r2SCAN and PBEsol+U predicts that Cu4FeGe2S7 (C2, no. 5) has a position of the strongest infrared absorption band of 385 cm-1, an IIR of the strongest band of 344 km/mol, a total integrated IR intensity of 2509 km/mol and a maximum polar LO phonon wavenumber of 394 cm-1. r2SCAN+SOC gives Tl2SnO3 (Pnma, no. 62) an intrinsic carrier concentration at 900 K of 1.9e+16 cm^-3. r²SCAN predicts that TiSn2O6 (P42/mnm, no. 136) (at 300 K) has a median mean free path Λ of thermal energy carriers of 63 nm, a median group velocity vg of the heat carriers of 3.8 km s⁻¹ and a median phonon scattering time for heat-carrying modes of 15 ps. r²SCAN predicts that ordered CuTe0.5S1.5 (Cc, no. 9) has a Kurtz–Perry effective second-harmonic generation coefficient dKP of 93.0 pm/V, a d_max for E(2ω) ∥ E(ω) of 196 pm/V and a nonlinear optical Miller delta δM of 0.077 pm/V. r²SCAN gives K4Al3Si3O12Cl (P-43n) a maximum polar LO phonon wavenumber of 1086 cm-1. r2SCAN+rVV10 gives YPS4 (P-1, no. 2) (at 600 K) a κL of 1.2 W m-1 K-1, a kL (no isotope scattering) of 1.2 W m-1 K-1, a κ_lat (grain size 100 nm) of 0.99 W m-1 K-1, a thermal diffusivity α (lattice only) of 0.70 mm²/s, a volumetric heat capacity at constant volume of 1.68 MJ/(m³ K) and an anharmonic linewidth/frequency (heat-capacity-weighted, %) of 4.0. r²SCAN predicts that K2Zn3O4 (C2/c) has a lattice vibrational free energy at 50 K of 49 meV atom⁻¹, a lattice vibrational free energy at 100 K of 46 meV atom⁻¹, a lattice vibrational free energy at 200 K of 32 meV atom⁻¹, a lattice vibrational free energy at 298 K of 10 meV atom⁻¹, a lattice vibrational free energy at 600 K of -99 meV atom⁻¹ and a lattice vibrational free energy at 1000 K of -302 meV atom⁻¹. r²SCAN predicts that HfTi2Ni4Sb4 (I-42m, no. 121) (at 300 K) has a median mean free path Λ of thermal energy carriers of 92 nm, a median group velocity vg of the heat carriers of 2.7 km s⁻¹ and a median phonon scattering time for heat-carrying modes of 28 ps. r2SCAN and HSE06 gives Sm3MnAlS7 (P63, no. 173) a longitudinal e_max of 1.38 C m⁻², a largest longitudinal piezoelectric charge coefficient of 25.5 pC/N, a highest piezoelectric d constant for shear deformation of 26.1 pC/N, an absolute hydrostatic piezoelectric constant dh of 9.0 pC/N, an effective g33 along the optimum direction of 135 mV m/N and a highest thickness coupling coefficient k_t² of 12.7 %. r²SCAN gives CuNb2O6 (Pbcn, no. 60) a thermal pressure coefficient along the a axis at 300 K of 2.5 MPa/K, a b-axis thermal pressure coefficient at 300 K of 2.2 MPa/K and a c-axis thermal pressure coefficient at 300 K of 2.4 MPa/K. r²SCAN predicts that SrAgP (P63/mmc, no. 194) (at 600 K) has a 50% thermal conductivity accumulation frequency at 100 nm grain size of 71 cm-1 and a 90% thermal conductivity accumulation frequency at 100 nm grain size of 140 cm-1. r²SCAN gives TbBi2O4I (P4/mmm, no. 123) a 1D u_rms(Tb) at 0 K of 0.032 Å, a 1D u_rms(Bi) at 0 K of 0.030 Å, a 1D u_rms(O) at 0 K of 0.056 Å and a 1D u_rms(I) at 0 K of 0.044 Å.